First-principles data

GaN, Mg on the Ga site, charge 0, spin 1/2, about C1 symmetry, nucleus: N with 4 Ga at 1.94 to 1.96 Å, 3.13 Å from the atom with the most spin, mean of 2 alike; HSE06 (remark: may not be the lowest state of this charge; the cell is far too small for this state); principal ¹⁴N hyperfine value (smallest in size) -1.01 MHz; principal ¹⁴N hyperfine value (middle in size) -1.02 MHz; principal ¹⁴N hyperfine value (largest in size) 3.52 MHz; core-polarization part of the isotropic ¹⁴N hyperfine coupling -1.54 MHz
Si2N2O (Cmc21), vacant O site, charge +1, spin 1/2, about Cs symmetry, nucleus: N with 3 Si at 1.69 to 1.75 Å, 1.69 Å from the atom with the most spin, mean of 2 alike, the higher in isotropic coupling's size of 2 such; HSE06 (remark: this charge is never the stable one); principal ¹⁴N hyperfine value (smallest in size) 10.1 MHz; principal ¹⁴N hyperfine value (middle in size) 10.3 MHz; principal ¹⁴N hyperfine value (largest in size) 18.6 MHz; core-polarization part of the isotropic ¹⁴N hyperfine coupling -2.53 MHz